r2SCAN+U run on PuU₂O₆ in Immm, No. 71 finished: m*_DOS (electrons) = 2.0 m_e, N_C (300 K) = 6.9e+19 cm⁻³, energy separation to the next conduction band of the same spin = 0.12 eV, opposite-spin CB edge relative to the overall CB minimum = 1.15 eV, hole effective mass m_h* = 5.1 m_e, m*_DOS,h = 6.3 m_e
DFT-r2SCAN run on TiAg₂BaF₈ in P2/m, No. 10 finished: electric field gradient V_zz at Ti = 3.14 ×10²¹ V/m², quadrupole asymmetry parameter for titanium = 0.50, absolute value of the nuclear quadrupole coupling constant of titanium = 18.8 MHz, highest Ti NQR frequency = 3.92 MHz